Simulation summary

CaF2 (space group No. 225) (C1 fluorite lattice, fully relaxed shear along [100] on the (001) plane) was studied in r²SCAN (remark: past the first instability in r2SCAN), where its shortest interatomic distance d(Ca–F) at the highest stress for pairs that were neighbours before straining equals 2.21 Å, its longest Ca-F distance at maximum stress among pairs that are neighbours in the undeformed lattice equals 2.74 Å, its shortest F–F bond length at peak stress among bonds present in the unstrained crystal equals 2.62 Å and its longest F–F bond length at peak stress (bonds as defined in the unstrained crystal) equals 3.11 Å.
An In atom (with a share of the trapped electrons; neighbours O at 2.08, 2.14 and 2.16 Å; nearest metal In at 2.73 Å; 2.53 Å from the defect) at interstitial H (charge -1; as a hydroxyl; nearest metals Ga at 2.3 Å, In at 2.5 Å, In at 2.8 Å, In at 3.1 Å and In at 3.4 Å) in a-In-Ga-O (cation ratio In:Ga = 1:1) was studied in HSE06 ΔSCF on r2SCAN geometries (remark: not checked against measurements; a learned potential made the glass; metals trap two of the electrons, and in HSE06 such forms are almost never as stable as charge +1; includes a lasting rearrangement of the glass; without the cell's charged background, about 0.2 eV higher per unit of positive charge), where its In 3d core-level binding energy shift relative to the In average in the defect-free film equals -0.85 eV.
Within RPBE//rev-vdW-DF2, FeB-type TiSi (space group No. 62) (remark: not checked against measurements) is found to have a G_f at 200 °C (harmonic phonon calculation) of -0.719 eV/atom, a G_f at 300 °C (harmonic phonon calculation) of -0.714 eV/atom and a G_f at 400 °C (harmonic phonon calculation) of -0.709 eV/atom.
the elementary step Ti(HI)NI* → TiNI* + HI* on TiN(100) with mixed N/Ti termination was studied in harmonic transition-state theory on optB88-vdW//rev-vdW-DF2 (remark: the same calculation in rev-vdW-DF2 missed its lab check on barriers), where its log10(k_f/s⁻¹) at 200 °C equals 8.4, its log10(k_f/s⁻¹) at 300 °C equals 9.1, its log10(k_f/s⁻¹) at 400 °C equals 9.7 and its log10 of the site-normalized backward rate constant in s⁻¹ at unit coverages, 300 °C equals 12.4.
the aqueous equilibrium [Hg(H2O)6]²⁺ + C2H8N2 ⇌ [Hg(C2H8N2)(H2O)3]²⁺ + 3 H2O (ligand, in any protonation state: ethylenediamine) was studied in ωB97M-V/C-PCM//B3LYP-D4 with no outer waters (remark: the same calculation in ωB97M-V/SMD missed its lab check), where its decadic logarithm of the complexation constant at 25 °C equals 19.1.
Within r²SCAN, a Ga atom (bonded to 5 O; 3.05 Å from the defect) at an O vacancy holding one H (charge +1; as H on metal; the missing O was bonded to 3 Ga; nearest metals Ga at 1.8 Å, Ga at 2.0 Å, Ga at 2.3 Å, Ga at 3.1 Å and Ga at 3.2 Å) in Ga2O3 (amorphous) (remark: such values missed their lab check; a learned potential made the glass) is found to have a ⁷¹Ga quadrupole coupling C_Q (eQV_zz/h) of -13.0 MHz and a η_Q of 0.78.
Within r2SCAN on HSE06 geometries, C on N's site in wurtzite AlN (space group P63mc) (charge +1, spin 1, about C1 symmetry) is found to have a N↑ − N↓ summed over all Al atoms of 0.20 electrons, a N↑ − N↓ summed over all C atoms of 1.19 electrons and a N↑ − N↓ summed over all N atoms of 0.61 electrons.
Within HSE06 ΔSCF, an O atom (bonded to 2 Si at 1.62 Å with an angle of 152°; 2.0 Å from the defect's centre; 0.1 Å into the amorphous SiO2 from the interface) at a Si dangling bond (backed by two Si and one O) with added F (charge 0; 0.2 Å into the Si from the interface) in a stack of model 3 of the SiO2/Si(001) interface (remark: atoms' shifts narrowly missed their lab check; one small model of the interface) is found to have an O 1s core-electron binding energy shift (ΔCEBE), zeroed at the interior average of the amorphous SiO2 film without the defect of -0.79 eV.
The reaction C2H2(g) → C2H2* (addition to dangling bonds; one C atom bonds to each site) at an atom of a step's edge and a top atom bonded to it (bare Si and bare C) on 4H-polytype SiC, (000-1) surface with bilayer steps, remaining dangling bonds terminated by H (surface supercell of 2.62 nm²) was studied in transition-state theory on RPBE//r2SCAN+rVV10 (remark: r2SCAN+rVV10 missed its lab check on barriers), where its log10 of the gas-surface reaction rate in s⁻¹ per free site at a reactant gas pressure of 1 Torr and 1100 °C equals 1.0, its log10 of the gas-surface reaction rate in s⁻¹ per free site at a reactant gas pressure of 1 Torr and 1350 °C equals 1.4 and its log10 of the gas-surface reaction rate in s⁻¹ per free site at a reactant gas pressure of 1 Torr and 1600 °C equals 1.6.
the aqueous cleavage of the Ge-Ge bond of GeH2(GeH3)-GeH3 (a cluster model of germanium) by two HF (1 M pre-complexed etchant, +3 explicit H2O, direct reaction, no adduct formed) was studied in PBE0-D3(BJ)/SMD//B3LYP-D4 (remark: this method missed its lab check; the change with temperature is unreliable; ωB97M-V's barriers for Ge and SiGe are far above those from measured etch rates), where its log₁₀(k_TST/s⁻¹) per bond (80 °C, [preassociated etchant] = 1 M) equals -13.2.
The reaction RuO4 → RuO4* (in which the surface's Si-N bond parts) at a full inhibitor layer of acetylacetone (enol) (bound by Hacac + NH2* → C5H7O2* + NH3; 3.4 per nm²) on amorphous Si3N4 with 4.3 NH2 and 4.3 NH per 100 Å² of surface (10 Pa gas pressure, 1.16 nm² cell) was studied in transition-state theory on rev-vdW-DF2//r2SCAN+rVV10 (remark: not checked against measurements; from a constrained structure, not a true saddle; its edge-sharing tetrahedra may be unusually reactive; one patch of a glass that a learned potential made; the final products' energy is unknown; the slab has a lower form; with estimated vibrations), where its log10 of the net turnover frequency in s⁻¹ at 150 °C, neglecting competing reactions equals -31.6, its log10 of the net turnover frequency in s⁻¹ at 250 °C, neglecting competing reactions equals -25.4 and its log10 of the net turnover frequency in s⁻¹ at 350 °C, neglecting competing reactions equals -21.2.
A Ni substitutional on Cd (Ni_Cd) in hexagonal CdS was studied in r2SCAN+rVV10 with HSE06 band edges (remark: this method missed its lab check on levels), where its ZPL (e⁻ capture at q = +1) equals 1.77 eV, its d_FC (electron capture, initial charge state +1) equals 0.30 eV, its mean energy of the phonons coupled to electron capture by a center of charge +1 equals 32 meV, its lower bound on the Huang–Rhys factor S for electron capture in charge state +1 equals 9.3, its classical ΔE_b for nonradiative electron capture at charge +1 equals 1.79 eV and its emission linewidth at 300 K for electron capture by the +1 charge state equals 0.31 eV.
Within harmonic transition-state theory on r2SCAN+rVV10//rev-vdW-DF2, the reaction Rh(C2H4)2(Cp)* + O* → Rh(C2H4)2* + cyclo[CH(O)CHCHCHCH]* on Rh(111) (remark: the same calculation in rev-vdW-DF2 missed its lab check on barriers; the barrier may be too low, as DFT didn't follow the whole path; a lower minimum lies just before the saddle; only an estimate, as no saddle converged; the slab's lower magnetic state isn't used) is found to have a base-10 logarithm of the per-site forward rate constant in s⁻¹ at 200 °C and unit coverages of 10.1, a base-10 logarithm of the per-site forward rate constant in s⁻¹ at 300 °C and unit coverages of 10.6 and a base-10 logarithm of the per-site forward rate constant in s⁻¹ at 400 °C and unit coverages of 11.0.
Within r2SCAN+rVV10 on rev-vdW-DF2 geometries, an ordered monolayer of the phosphonic acid C10H6F17O3P (R-PO(OH)2 → RPO3* + H2, R = 1H,1H,2H,2H-perfluorodecyl) on (111) face of bare copper (3.04 molecules per square nanometre, with 1 in the computational cell) (remark: not checked against measurements) is found to have a ΔE_rxn per molecule (vs uncoated surface + gas, negative if favourable) of -1.71 eV and a Φ_bare of 4.94 eV.
Within HSE06, Al on C's site in C (space group Fd-3m) (charge +1, spin 1, about C3v symmetry, nucleus: C with 4 C at 1.50 to 1.56 Å, 1.5 Å from the atom with the most spin, mean of 6 alike) (remark: probably depends on the cell's size) is found to have a smallest-magnitude principal value of the ¹³C hyperfine tensor of -0.03 MHz, a principal ¹³C hyperfine coupling constant of intermediate magnitude of -4.82 MHz, a principal ¹³C hyperfine coupling constant of largest magnitude of -6.09 MHz and a core-polarization contribution to the ¹³C isotropic hyperfine coupling constant of -1.79 MHz.
Within transition-state theory on ωB97M-V//r2SCAN+rVV10, the reaction O-H* + HfCl4 → O-HfCl3* + HCl at a full inhibitor layer of acetylacetone (enol) (bound by Hacac + OH* → C5H7O2* + H2O; 3.3 per nm²) on a-HfO2 slab with 6.7 surface OH per nm² (10 Pa gas pressure, 1.19 nm² cell) (remark: not checked against measurements; from a constrained structure, not a true saddle; one patch of a glass that a learned potential made; the top may be a constrained point on the way into the layer; with estimated vibrations) is found to have a log10 of the net turnover frequency in s⁻¹ at 150 °C, neglecting competing reactions of -0.5, a log10 of the net turnover frequency in s⁻¹ at 250 °C, neglecting competing reactions of -0.7 and a log10 of the net turnover frequency in s⁻¹ at 350 °C, neglecting competing reactions of -0.9.
Within HSE06 on r2SCAN geometries, the 12 In atoms in a-In–Ga–Zn–O with cation ratio In:Ga:Zn = 1:3:2 (pristine, quenched model 7) (remark: such values missed their lab check, which had only other elements; a learned potential made the glass) is found to have a mean absolute ¹¹⁵In quadrupolar coupling constant C_Q over all sites of 229 MHz, an average absolute nuclear quadrupole coupling constant (C_Q) of ¹¹⁵In for the 7 sites with 5-fold oxygen coordination of 237 MHz and an average absolute nuclear quadrupole coupling constant (C_Q) of ¹¹⁵In for the 3 sites with 6-fold oxygen coordination of 254 MHz.
Within r2SCAN + Boltzmann transport with a constant mean free path, LuSn2 (space group No. 63) (r²SCAN geometry, c < a < b setting) (remark: not checked against measurements) is found to have a three-axis-averaged transverse orbital Δρ/ρ(0) at Bℓ = 100 T nm (ℓ the mean free path) of 2.0 %, a three-axis-averaged transverse orbital Δρ/ρ(0) at Bℓ = 1000 T nm (ℓ the mean free path) of 48 %, a longitudinal orbital MR (three-axis average, field × mean free path = 100 T nm) of 1.1 % and a longitudinal orbital MR (three-axis average, field × mean free path = 1000 T nm) of 23 %.
AlH3(NMe3) adsorbed on bare NiAl(110) (adsorbed as the whole molecule, 1.08 per square nanometre) was studied in r2SCAN+rVV10, where its E_def,surf equals 0.48 eV, its adsorbate contribution to the deformation energy equals 0.96 eV, its ΔE_int of the deformed adsorbate and slab equals -3.75 eV and its E_ads,nl (nonlocal dispersion part of the adsorption energy) equals -0.43 eV.
Within ωB97X-D3(BJ), gaseous BI⁺ (doublet, cation of: boron monoiodide) is found to have a Hirshfeld charge q(B) of 0.46 e, a Hirshfeld charge q(I) of 0.54 e, a Hirshfeld atomic spin population of boron of 0.89 and a Hirshfeld atomic spin population of iodine of 0.11.
The reaction Hf(OtBu)4 → C16H35HfO4* + H* (by C-H scission; Hf(OtBu)4 = tetrakis(tert-butoxo)hafnium) at a full inhibitor layer of bis(dimethylamino)dimethylsilane (bound by SiMe2(NMe2)2 → SiC6H17N2* + ½ H2; 1.9 per nm²) on bare ruthenium(0001) (supercell area of 1.57 nm²) was studied in r2SCAN+rVV10 (remark: not checked against measurements; the inhibitors move aside, over an unknown barrier), where its transition-state energy referenced to the reactants at infinite separation equals 1.14 eV, its E_a from the adsorbed state equals 2.07 eV, its TS energy on the inhibited surface relative to that on the uninhibited surface, each at its best site equals 3.45 eV and its reaction energy to the adsorbed products, relative to the separated reactants equals -0.19 eV.
A Zn atom (bonded to 4 O at 1.92 to 2.10 Å) in low-density non-crystalline InGaZnO4 (mass density 4.75 g/cm³) (pristine, quenched model 1) was studied in r²SCAN (remark: such values missed their lab check; a learned potential made the glass), where its ⁶⁷Zn quadrupolar coupling constant C_Q equals 22.8 MHz and its η_Q equals 0.24.
the gas-phase dissociative ionization e⁻ + PBr → P⁺ + Br + 2 e⁻ was studied in B2GP-PLYP-D3(BJ)//ωB97X-D3(BJ) (remark: not checked against measurements), where its thermochemical onset at 0 K equals 13.04 eV.
the oxo-transfer reaction WO3 + CO → WO2 + CO2 in the gas phase was studied in ωB97X-D3(BJ) (remark: spin-contaminated), where its Hirshfeld atomic charge of tungsten in product 1 equals 0.62 e.
Within binary-encounter-Bethe (BEB) theory on Hartree-Fock orbitals with an ωB97M-V threshold, gaseous AsH2I (name: iodoarsine) (remark: not checked against measurements) is found to have a total electron impact ionisation cross-section at 70 eV of 10.0 Å², a total electron impact ionisation cross-section at 100 eV of 9.10 Å², a total electron impact ionisation cross-section at 200 eV of 6.56 Å², a total electron impact ionisation cross-section at 500 eV of 3.57 Å² and a total electron impact ionisation cross-section at 1000 eV of 2.10 Å².
Zn on the Ni site at the (110) twin boundary in MnP-type NiSi (2.94 solute atoms/nm²) was studied in PBEsol + Landauer transport (remark: the same calculation in r2SCAN missed its lab check on pure metals' clean boundaries; the solute changed the boundary's structure; may not be converged), where its excess specific resistance relative to the clean boundary equals -0.020 fΩ m², its RA equals 1.12 fΩ m², its electron reflection coefficient R (mean) equals 40.9 % and its Landauer conductance divided by cross-sectional area equals 0.3640 ×10¹⁵ S/m².
the decomposition of adsorbed Ta(NH)I to adsorbed TaNI and adsorbed H on the nitrogen-terminated (10-11) face of ε-TaN was studied in optB88-vdW//rev-vdW-DF2 (remark: this method puts whole depositions too far uphill), where its reaction energy at infinite separation of the adsorbed species equals -0.65 eV.
Within r2SCAN on r2SCAN+rVV10 geometries, a surface N atom (bonded to 4 Ga; 2.8 Å below the surface's top heavy atom; one of 12 alike) of GaN (0001) face with adsorbed chlorine (Cl/top-layer Ga atomic ratio = 0.75) (remark: the slab has an unscreened polarization field) is found to have a ground-state q_Bader(N) of -1.59 e, a Bader atomic charge q(N) in the core-hole final state, hole charge counted of -1.34 e and a spread of the N 1s initial-state shifts across like atoms (highest minus lowest) of 0.25 eV.
a lone Ne atom on a single substrate-free layer of pristine 2D h-BN was studied in transition-state theory on HSE06-D3(BJ) on r2SCAN+rVV10 geometries (remark: not checked against measurements; bonds of the sheet break open; rough, by a factor of ten or more; no tunnelling), where its log10 of the permeation rate per pore in s⁻¹ from the gas at 1 bar and 25 °C equals -204.7 and its log10 of the permeation rate per pore in s⁻¹ from the gas at 1 bar and 400 °C equals -87.3.
Within HSE06 on r2SCAN geometries, Ru diffusing interstitially in ZrB2 (space group No. 191) (remark: not checked against measurements; a hybrid on so coarse a k-mesh is unreliable in a metal) is found to have an in-plane migration barrier, (001) plane of 2.46 eV.
Within r2SCAN+rVV10, the reaction O-[C5H13O2Si]* + Hf(NMe2)4 → O-Hf(NMe2)3* + [C5H13O2Si]NMe2* (Hf(NMe2)4 = tetrakis(dimethylamido)hafnium) at a full inhibitor layer of trimethoxy(propyl)silane (bound by Si(nPr)(OMe)3 + H* → SiC5H13O2* + CH4O; 2.3 per nm²), less one molecule per cell, on hydroxylated ZrO2(-111) in the monoclinic phase, with 4.5 bridging OH/nm² (supercell area of 1.33 nm²) (remark: not checked against measurements) is found to have a reaction energy to the adsorbed products, relative to the separated reactants of -0.20 eV.
Within ωB97M-V//ωB97X-D3(BJ), the reaction TiCl4(AsH3)⁺(g) → TiCl3(AsH3)⁺(g) + Cl(g) (remark: not checked against measurements) is found to have an energy of dissociation at 0 K of 1.52 eV.